[DFT (r2SCAN)] AuZr3N2 (Cmcm): calculated E_gap = 0.00 eV
[our DFT code (PBE)] Au/Ir(111) (ε = +2%): center of the d band = -3.66 eV, min. ΔE_ex with the 2nd layer = 1.49 eV, height of OH above the scaling line = 0.14 eV, oxygen reduction overvoltage = 0.802 V
[HSE06+D3] SnS2Br2 (P21/c): total magnetic moment per atom = 0.00 μB/atom
[VASP (PBEsol)] BP, doped with 10^18 cm⁻³ Be, grown at 1100 °C with anion share 1: log10 of the free hole concentration p in cm⁻³ = 17.83, acceptor ionization energy E_A = 0.0710 eV, base-10 logarithm of the compensating charge per cubic centimeter = 15.31, supersaturation Δμ = -0.234 eV